{"compound": "trigonal Mg3As2", "system": "at 300 K", "method": "DFT-r2SCAN", "phononic part of the thermal conductivity [W/m-K]": 2.0, "lattice thermal conductivity κ_pure of isotopically pure material [W/m-K]": 2.0, "κ_lat (grain size 100 nm) [W/m-K]": 1.6, "lattice contribution to the thermal diffusivity [mm²/s]": 1.1, "isochoric volumetric heat capacity [MJ/(m³ K)]": 1.81, "anharmonic phonon linewidth as a percentage of phonon frequency (weighted by heat capacity)": 4.7}
{"compound": "orthorhombic PtSi2", "space_group": "Pnnm", "method": "DFT-r2SCAN", "linear strain along a (%) per 1% increase in volume": 0.13, "Δb/b (%) per 1% ΔV/V": 0.28, "Δc/c (%) per 1% ΔV/V": 0.59}